First-principles data

With ωB97X-D3(BJ), we obtain for gaseous WF5(NiPr2)⁻ (doublet, anion of: (diisopropylamido)pentafluorotungsten) a highest Hirshfeld atomic spin density on any F atom of 0.05 and a summed Hirshfeld spin population over the diisopropylamido ligand atoms of 0.03.